DFT results

A Ga atom (bonded to 4 O; 2.50 Å from the defect) at interstitial H (charge -1; as a hydroxyl; nearest metals Ga at 2.5 Å, Ga at 2.5 Å, Ga at 2.5 Å, Zn at 2.6 Å and Ga at 3.2 Å) in Ga-Zn-O in the amorphous phase (Ga:Zn at. ratio 5:1) was studied in DFT-r2SCAN (remark: such values missed their lab check; a learned potential made the glass; metals trap two of the electrons), where its C_Q (e²qQ/h) of ⁷¹Ga equals -23.3 MHz and its η (EFG) equals 0.39.
A Ga atom (neighbours O at 1.81, 1.82 and 1.93 Å; H at 1.65 Å; nearest metal Zn at 3.00 Å; 1.65 Å from the defect) at an O vacancy holding two H (charge +2; as one H on metal and a hydroxyl; the missing O was bonded to 1 Ga and 2 Zn; nearest metals Ga at 1.7 Å, Zn at 2.1 Å, Zn at 2.1 Å, Zn at 2.9 Å and Zn at 3.8 Å) in Ga-Zn-O in the amorphous phase (Ga:Zn at. ratio 1:1) was studied in HSE06 on r2SCAN geometries (remark: such values missed their lab check; a learned potential made the glass), where its C_Q (e²qQ/h) of ⁷¹Ga equals 15.2 MHz and its η (EFG) equals 0.75.
Within HSE06 on r2SCAN geometries, a Ga atom (with a share of the trapped electrons; neighbours O at 1.88, 1.91 and 1.92 Å; nearest metal In at 2.65 Å; 3.42 Å from the defect) at interstitial H (charge -1; as a hydroxyl; nearest metals In at 2.4 Å, Ga at 2.4 Å, In at 2.6 Å, In at 2.6 Å and In at 3.1 Å) in In-Ga-O in the amorphous phase (In:Ga at. ratio 2:1) (remark: such values missed their lab check; a learned potential made the glass; metals trap two of the electrons, and in HSE06 such forms are almost never as stable as charge +1; includes a lasting rearrangement of the glass) is found to have a C_Q (e²qQ/h) of ⁷¹Ga of -18.2 MHz and a η (EFG) of 0.13.
Within LAK on r2SCAN geometries, a Ga atom (bonded to 4 O; 3.40 Å from the defect) at an O vacancy holding one H (charge +1; as H on metal; the missing O was bonded to 2 Ga and 1 Zn; nearest metals Zn at 1.7 Å, Ga at 1.8 Å, Ga at 3.1 Å, Ga at 3.3 Å and Ga at 3.3 Å) in Ga-Zn-O in the amorphous phase (Ga:Zn at. ratio 2:1) (remark: such values missed their lab check; a learned potential made the glass; the sign means little, as η is near 1) is found to have a C_Q (e²qQ/h) of ⁷¹Ga of 16.1 MHz.
Within HSE06 on r2SCAN geometries, a Ga atom (bonded to 4 O at 1.83 to 1.90 Å) in In-Ga-O in the amorphous phase (In:Ga at. ratio 1:5) (defect-free, melt-quenched sample 6) (remark: such values missed their lab check; a learned potential made the glass) is found to have a C_Q (e²qQ/h) of ⁷¹Ga of 15.6 MHz.
Within HSE06 on r2SCAN geometries, a Ga atom (bonded to 4 O; 3.56 Å from the defect) at an O vacancy (charge 0; the missing O was bonded to 4 Ga; nearest metals Ga at 2.0 Å, Ga at 2.1 Å, Ga at 2.3 Å, Ga at 2.3 Å and Ga at 3.1 Å) in amorphous Ga2O3 (remark: such values missed their lab check; a learned potential made the glass) is found to have a C_Q (e²qQ/h) of ⁷¹Ga of 24.6 MHz.
A Ga atom (bonded to 5 O; 3.61 Å from the defect) at an O vacancy (charge 0; the missing O was bonded to 2 In and 1 Ga; nearest metals In at 1.8 Å, Ga at 1.8 Å, In at 2.5 Å, Ga at 3.6 Å and Ga at 3.6 Å) in In-Ga-O in the amorphous phase (In:Ga at. ratio 1:2) was studied in LAK on r2SCAN geometries (remark: such values missed their lab check; a learned potential made the glass), where its C_Q (e²qQ/h) of ⁷¹Ga equals 6.3 MHz.
Within LAK on r2SCAN geometries, a Ga atom (bonded to 4 O; 2.74 Å from the defect) at an O vacancy (charge +2; the missing O was bonded to 2 Ga; nearest metals Ga at 1.6 Å, Ga at 2.7 Å, Zn at 2.8 Å, Ga at 3.1 Å and In at 3.5 Å) in a-In–Ga–Zn–O with cation ratio In:Ga:Zn = 1:3:2 (remark: such values missed their lab check; a learned potential made the glass; includes a lasting rearrangement of the glass) is found to have a C_Q (e²qQ/h) of ⁷¹Ga of -7.8 MHz.
Within LAK on r2SCAN geometries, a Ga atom (bonded to 5 O; 3.81 Å from the defect) at interstitial H (charge -1; as a hydroxyl; nearest metals Ga at 2.5 Å, In at 2.7 Å, In at 3.0 Å, Ga at 3.1 Å and Zn at 3.1 Å) in amorphous In-Ga-Zn oxide (In:Ga:Zn = 1:2:1) (remark: such values missed their lab check; a learned potential made the glass; it may ionize in a larger cell; metals trap two of the electrons, and in HSE06 such forms are almost never as stable as charge +1) is found to have a C_Q (e²qQ/h) of ⁷¹Ga of 14.4 MHz.
Within LAK on r2SCAN geometries, a Ga atom (bonded to 5 O; to 4 O without the defect; 2.96 Å from the defect) at interstitial H (charge -1; as a hydroxyl; nearest metals Zn at 2.4 Å, Zn at 2.4 Å, Ga at 2.6 Å, In at 2.7 Å and Ga at 3.0 Å) in a-In–Ga–Zn–O with cation ratio In:Ga:Zn = 1:3:6 (remark: such values missed their lab check; a learned potential made the glass; metals trap two of the electrons, and in HSE06 such forms are almost never as stable as charge +1; includes a lasting rearrangement of the glass) is found to have a C_Q (e²qQ/h) of ⁷¹Ga of -20.9 MHz.
Within DFT-r2SCAN, a Ga atom (bonded to 4 O; 3.86 Å from the defect) at interstitial H (charge -1; as a hydroxyl; nearest metals Ga at 2.3 Å, Zn at 2.4 Å, In at 2.9 Å, Zn at 3.1 Å and In at 3.3 Å) in a-In–Ga–Zn–O with cation ratio In:Ga:Zn = 2:1:2 (remark: such values missed their lab check; a learned potential made the glass; the structure isn't a minimum in HSE06; metals trap two of the electrons, and in HSE06 such forms are almost never as stable as charge +1; includes a lasting rearrangement of the glass) is found to have a C_Q (e²qQ/h) of ⁷¹Ga of -21.2 MHz and a η (EFG) of 0.17.
Within DFT-r2SCAN, a Ga atom (bonded to 5 O; 2.58 Å from the defect) at interstitial H (charge +1; as a hydroxyl; nearest metals Zn at 2.2 Å, In at 2.4 Å, In at 2.6 Å, Ga at 2.6 Å and In at 2.9 Å) in a-In–Ga–Zn–O with cation ratio In:Ga:Zn = 3:1:1 (remark: such values missed their lab check; a learned potential made the glass) is found to have a C_Q (e²qQ/h) of ⁷¹Ga of -7.6 MHz and a η (EFG) of 0.77.
Within DFT-r2SCAN, a Ga atom (with a share of the trapped electrons; neighbours O at 1.88, 1.89 and 1.93 Å; nearest metal Ga at 2.56 Å; 1.48 Å from the defect) at an O vacancy with one H 2.8 Å away (charge -1; as H on metal; the missing O was bonded to 2 Ga and 2 Zn; the metals nearest to the vacant site are Ga at 1.5 Å, Ga at 1.6 Å, Zn at 2.5 Å, Zn at 2.8 Å and Ga at 3.6 Å) in InGaZnO4 (amorphous, low density, 5.24 g/cm³) (remark: such values missed their lab check; a learned potential made the glass; metals trap two of the electrons, and in HSE06 such forms are almost never as stable as charge +1) is found to have a C_Q (e²qQ/h) of ⁷¹Ga of 21.5 MHz and a η (EFG) of 0.78.
A Ga atom (bonded to 4 O; 2.85 Å from the defect) at interstitial H (charge +1; as a hydroxyl; nearest metals Zn at 2.4 Å, In at 2.5 Å, Zn at 2.5 Å, Ga at 2.6 Å and Zn at 2.7 Å) in a-In–Ga–Zn–O with cation ratio In:Ga:Zn = 3:2:1 was studied in HSE06 on r2SCAN geometries (remark: such values missed their lab check; a learned potential made the glass), where its C_Q (e²qQ/h) of ⁷¹Ga equals 11.0 MHz.
A Ga atom (bonded to 5 O; 2.90 Å from the defect) at an O vacancy holding one H (charge -1; as H on metal; the missing O was bonded to 2 Ga and 1 Zn; nearest metals Zn at 1.6 Å, Ga at 1.7 Å, Ga at 1.9 Å, Ga at 3.2 Å and Ga at 3.2 Å) in amorphous In-Ga-Zn oxide (In:Ga:Zn = 1:4:1) was studied in DFT-r2SCAN (remark: such values missed their lab check; a learned potential made the glass; metals trap two of the electrons, and in HSE06 such forms are almost never as stable as charge +1), where its C_Q (e²qQ/h) of ⁷¹Ga equals 13.6 MHz and its η (EFG) equals 0.78.
A Ga atom (bonded to 4 O at 1.79 to 1.94 Å) in a-In–Ga–Zn–O with cation ratio In:Ga:Zn = 5:1:3 (defect-free, melt-quenched sample 5) was studied in HSE06 on r2SCAN geometries (remark: such values missed their lab check; a learned potential made the glass; the sign means little, as η is near 1), where its C_Q (e²qQ/h) of ⁷¹Ga equals -21.2 MHz.
Within HSE06 on r2SCAN geometries, a Ga atom (bonded to 4 O; to 5 O without the defect; 2.40 Å from the defect) at an O vacancy (charge 0; the missing O was bonded to 3 In and 1 Ga; nearest metals In at 1.7 Å, In at 2.0 Å, In at 2.4 Å, Ga at 2.4 Å and Ga at 3.4 Å) in In-Ga-O in the amorphous phase (In:Ga at. ratio 1:1) (remark: such values missed their lab check; a learned potential made the glass) is found to have a C_Q (e²qQ/h) of ⁷¹Ga of 12.2 MHz.